Calculated properties

cubic Ga$_{3}$AlP$_{4}$ (P-43m, cubic), interstitial Pd, atomically ordered alloy, each species in equilibrium with its pure elemental phase
functional: HSE06
remark: a lower state may be missing; a hybrid suits this metal reservoir poorly; not checked against measurements
defect formation energy at mid-gap: 0.82 eV
favoured charge state with the Fermi energy at the middle of the band gap: 0.00 e
defect formation energy at the valence band maximum (q = 0): 0.82 eV

bare CoSi2(111), ending in a Si-Co-Si trilayer, surface Co atom (bonded to 7 Si, and to Si of the adsorbate; 0.4 Å below the adsorbate-free surface's top heavy atom) beside reacted SiBr4 (split into Br2Si (on Co and Si) and 2 × Br (on Co and Si)), coverage 0.91 per nm²
functional: PBEsol ΔSCF on r2SCAN+rVV10 geometries
remark: its lab check passed, but had no case like this; its calibration, in a metal, may not carry over; other products may be lower
BE(Co 2p3/2) relative to the Fermi edge with single-line experimental calibration: 778.66 eV

V_In near the HfO$_{2}$/In-terminated InAs(001) interface, 1.0 Å in from the HfO$_{2}$-covered, cation-terminated bottom (001) surface of InAs, interface 2, site coordinated to 2 As and 2 O
functional: HSE06
remark: one site in one model; one charge is only metastable; the defect moves or rebonds away from this site; includes a wider rearrangement of the stack; this method missed its lab check; includes rebonding
configuration coordinate displacement ΔQ for the -1/-3 transition: 31.6 amu^½ Å

near-interface V_O, amorphous Al$_{2}$O$_{3}$ on 1L WSe$_{2}$, within a-Al$_{2}$O$_{3}$, 1.7 Å beyond interface 1, first shell of 3 Al
functional: HISS
remark: one site in one model; a metastable level in HSE06; not converged with the cell's size; a lower structure may be missing; the same calculation in HSE06 missed its lab check
E$_{t}$ − E$_{V}$ (+2/+1, ML WSe$_{2}$): 0.52 eV